Simulation summary

| Formula | Method | Remark | Result |
|---|---|---|---|
| a-GeTeS (atomic ratio Ge:Te:S = 21:14:65) | r2SCAN+rVV10 | a learned potential made the glass; this method failed its lab check; its conductivities tend to be low | thermal conductivity (Allen-Feldman, 300 K) 0.159 W/mK; D<sub>th</sub> at room temperature 0.125 mm²/s |
| a-Hf–Al–O–N (30.4 at.% Hf, 9.6 at.% Al, 30 at.% O and 30 at.% N) | r2SCAN+rVV10 | a learned potential made the glass | c<sub>v</sub> (harmonic, 100 K) 0.113 J g⁻¹ K⁻¹; c<sub>v</sub> (harmonic, 150 K) 0.168 J g⁻¹ K⁻¹; c<sub>v</sub> (harmonic, 200 K) 0.214 J g⁻¹ K⁻¹; c<sub>v</sub> (harmonic, 250 K) 0.250 J g⁻¹ K⁻¹; c<sub>v</sub> (harmonic, 300 K) 0.277 J g⁻¹ K⁻¹; c<sub>v</sub> (harmonic, 400 K) 0.313 J g⁻¹ K⁻¹ |
| a-C:H (67 at.% C and 33 at.% H, 2.654 g/cc) | r2SCAN+rVV10 | a learned potential made the glass; the glass is under strong stress | c<sub>v</sub> (harmonic, 100 K) 0.0759 J g⁻¹ K⁻¹; c<sub>v</sub> (harmonic, 150 K) 0.200 J g⁻¹ K⁻¹; c<sub>v</sub> (harmonic, 200 K) 0.362 J g⁻¹ K⁻¹; c<sub>v</sub> (harmonic, 250 K) 0.546 J g⁻¹ K⁻¹; c<sub>v</sub> (harmonic, 300 K) 0.741 J g⁻¹ K⁻¹; c<sub>v</sub> (harmonic, 400 K) 1.12 J g⁻¹ K⁻¹ |
| a-GeSbTeSe (atomic ratio Ge:Sb:Te:Se = 30:8:27:35) | r2SCAN with HSE06's shift | a learned potential made the glass; this method failed a lab check: Tauc gap, between like materials | calculated Tauc optical gap 0.886 eV |